B3LYP-D4/C-PCM with no outer waters run on aqueous [PtCl(OH)(H2O)2], square planar, singlet finished: Pt–Cl bond length = 2.296 angstrom, d(Pt–OH) = 1.978 angstrom, r(Pt–O_water) = 2.115 angstrom
B3LYP-D4/C-PCM with no outer waters run on aqueous [PtCl6]²⁻, octahedral, singlet finished: Pt–Cl bond length = 2.373 angstrom